Calculated properties

thermal ALD of MoSi2 on Si-terminated hexagonal MoSi2(10-11) from MoH2Cp2, then SiH3Cl, doses: 10 Pa for 2 s then 100 Pa for 10 s, with 5 s purges by a mean-field microkinetic model on r2SCAN+rVV10//rev-vdW-DF2 (worse than guessing on published processes) (remark: this model missed its lab check; growth from the precursor alone may be false; the model has no sink for the precursor's carbon, so any that stays limits growth; some by-products' volatility is assumed; no growth of MoSi2, with solid SiC favoured; that may be false, as this functional puts deposition too far uphill) → net Mo loading per cycle at T = 200 °C 0.00 atoms/nm², net Si loading per cycle at T = 200 °C 0.00 atoms/nm², net Mo loading per cycle at T = 300 °C 0.00 atoms/nm², net Si loading per cycle at T = 300 °C 0.00 atoms/nm²
thermal ALD of Mo on Mo(110) from MoCp2Cl2, then O2, then NH3, doses: 10 Pa for 2 s then 100 Pa for 10 s then 100 Pa for 10 s, with 5 s purges by a mean-field microkinetic model on optB88-vdW//rev-vdW-DF2 (worse than guessing on published processes) (remark: this model missed its lab check; the precursor already loosens a ligand as it lands; the model has no sink for the precursor's carbon, so any that stays limits growth; saturation is unsure, as dense layers rebuild the surface; no growth of Mo, with solid MoO2 favoured; that may be false, as this functional puts deposition too far uphill) → net Mo loading per cycle at T = 200 °C 0.00 atoms/nm², net Mo loading per cycle at T = 300 °C 0.00 atoms/nm², net Mo loading per cycle at T = 400 °C 0.00 atoms/nm²